## a free-standing (001) film of 6 cation layers cut from polar orthorhombic (Pca21) HfO2, polar axis c, 1×2 cell, with 2 × (OH⁻ added on the positive face and H⁺ added on the negative face), doped with 2 Sc for Hf and 1 O vacancy per 52 Å² cell, dopants in the outermost cation layer at the polarization's positive face
one-shot HSE06 on r2SCAN+rVV10 orbitals and geometries results
remark: not checked against measurements
solution energy (taking up bixbyite Sc2O3 and giving off monoclinic HfO2): 0.033 eV per Sc